Calculated properties

compound & space group & case & theory & remark & classical hole capture barrier at charge +3 from the configuration coordinate diagram [eV] \\
\hline
o-hafnium(IV) oxide & Pca21, no. 29 & nitrogen dopant on an oxygen site, O site type: 3 × Hf at mean 2.10 Å, spin polarization 1 μB at q = +4 and 0 μB at q = +3 & r²SCAN & it has rearranged away from the named sites; one charge is never the lowest (negative U); such barriers missed their lab check, and real ones can be far lower & 0.21 \\